DFT results

* monoclinic hafnium dioxide (space group #14), N_{O}–Li_{i} complex: HSE06 (remark: N_O–Li_i(+5) may not be converged) metastable transition level above valence band (+5/+4) 1.38 eV, metastable transition level below conduction band (+5/+4) 4.31 eV